Calculated properties

Formula, Space group, System, Theory, Remark, Result
(101̄1)-oriented MgNi₄P₂ surface, R3̄m, 9.7 Å film, HSE12, -, density of states within about 0.2 eV of the Fermi energy 0.332 states/eV per atom
AgNCO, R3̄, "neutral carbon monovacancy, 24-atom cell", r²SCAN50, -, computed max. energy gap near EF 6.059 eV; computed energy separation between the highest filled and lowest empty states 6.059 eV; cell spin magnetic moment 2 μB; maximum atom-resolved spin moment 0.547 μB
HfZrTaS₆, P312, "neutral oxygen interstitial, 27-atom cell", r²SCAN+D3(BJ), -, density of states within about 0.4 eV of the Fermi energy 0.308 states/eV per atom
(010)-oriented Bi₂SSe₂ surface, Pnma, 8.1 Å film, DFT-HSE06, -, E_vac − E_VBM 6.02 eV
RbScIn₂Cl₆, R3, "substitutional zinc impurity at the indium site (site 2 of 2), 1 in 6", DFT-r2SCAN, -, computed max. energy gap near EF 0.975 eV; computed energy separation between the highest filled and lowest empty states 0.682 eV
LaAg₃Sb₂, P3̄m1, -, DFT-r2SCAN, -, formation enthalpy -0.50 eV per atom
Ba2Pt6BGe, R-3m, "O substituting for B, 1 in 4", DFT-r2SCAN, doubtful, density of states within about 0.4 eV of the Fermi energy 0.311 states/eV per atom
Ba₂Au₃InGa₄, P4̄m2, "neutral gallium-on-gold antisite (4-fold site), 30-atom cell, from the pure elements", DFT-HSE06, doubtful: it includes the strain energy of another functional's geometry, defect formation energy 0.13 eV